According to r2SCAN meta-GGA, Hf<sub>U</sub> in UReB<sub>3</sub> (space group P6<sub>3</sub>/mmc) (substituted fraction x = 1/6) has a lattice parameter a of 5.048 angstrom, a unit-cell edge length c of 5.075 angstrom, an average distance from the dopant site to its 12 nearest neighbors of 2.627 angstrom and a lattice volume change on a per-atom basis of -0.928 %.

At the r2SCAN meta-GGA level, CaZnSi<sub>2</sub>N<sub>4</sub> (space group I-4) shows a lattice parameter a of 4.849 angstrom and a unit-cell edge length c of 7.636 angstrom.

At the HISS level, the Nb<sub>2</sub>Ti<sub>3</sub>C<sub>5</sub> (1 0 0) surface (space group C2/m) (slab thickness = 4.4 Å) (remark: doubtful: it includes the strain energy of another functional's geometry) shows a surface energy γ of 4.43 J m-2.

At the WC level, the BeCdHgTe<sub>3</sub> (0 1 0) surface (space group Cm) (slab thickness = 10.9 Å) shows a calculated band gap of 1.27 eV.

According to HSE06 hybrid DFT, neutral Va<sub>Si</sub> in LaRh<sub>6</sub>Si<sub>3</sub>Sb (space group P-6m2) (33-atom cell, chemical potentials of the pure elements) (remark: doubtful: it includes the strain energy of another functional's geometry) has an E<sub>form</sub> of 3.56 eV.

At the DFT-LDA level, neutral Va<sub>Zn</sub> in Ca<sub>2</sub>ZnNSb (space group P4/mmm) (30-atom cell, chemical potentials of the pure elements) (remark: doubtful: it includes the strain energy of another functional's geometry) shows an E<sub>form</sub> of 0.80 eV.

According to DFT (PBEsol), Be<sub>Sn</sub> in LiNbO3-type ZnSnO<sub>3</sub> (substituted fraction x = 1/8) has a net μ<sub>spin</sub> per cell of 1.997 μB and a maximum local spin moment of 0.243 μB.

At the HSE06 hybrid DFT level, the CdHg<sub>3</sub>S<sub>2</sub>Te<sub>2</sub> (11-20) surface (space group R3m) (slab thickness = 8.7 Å) shows an electron affinity (EA) of 4.17 eV.

At the r2SCAN meta-GGA level, Sc<sub>8</sub>Te<sub>3</sub>S<sub>5</sub>Se<sub>2</sub> (space group P1) shows a mean interatomic distance between sulfur and its 4 nearest neighbouring atoms of 2.618 angstrom.

According to r2SCAN meta-GGA, the MgPbS<sub>2</sub> (1 0 0) surface (space group C2/m) (slab thickness = 5.6 Å) has a surface energy γ of 0.18 J m-2.

At the DFT (PBEsol) level, Ga substituting for Zn (3-fold site) in Ca3RhZn3 (space group P-1) (1 in 12) shows a substitution energy of -0.64 eV.

According to DFT (PBEsol), neutral Ge<sub>Mn</sub> (next to 3 Al, 2 Ge and 7 Mn) in Mn<sub>4</sub>AlGe (space group Pmc2<sub>1</sub>) (24-site supercell) has a N(E) within ~0.4 eV of E<sub>F</sub> of 0.858 states/eV per atom, a spin polarisation in the vicinity of the Fermi level of 13.16 %, a net μ<sub>spin</sub> per cell of 26.44 μB and a maximum local spin moment of 2.064 μB.

According to HSE06 hybrid DFT, Eu<sub>Gd</sub> in GdCuO<sub>2</sub> (space group P6<sub>3</sub>/mmc) (substituted fraction x = 1/8) (remark: doubtful) has a calculated largest energy gap near the Fermi level of 2.153 eV.

According to r²SCAN+SOC, the Ba<sub>3</sub>Pd<sub>2</sub>Zn<sub>4</sub> (0 0 1) surface (space group C2/m) (slab thickness = 8.8 Å) has a surface energy γ of 0.50 J m-2.

According to PET-OMat-S (machine-learned potential), Hg<sub>2</sub>NCl (space group P6<sub>3</sub>/mmc) has a volume of 27.9 Å3/atom.

According to HSE06 hybrid DFT, neutral Va<sub>In</sub> (site 1 of 2) in CdIn<sub>2</sub>GeO<sub>6</sub> (space group R3) (40-site supercell) (remark: doubtful) has a calculated largest energy gap near the Fermi level of 1.780 eV.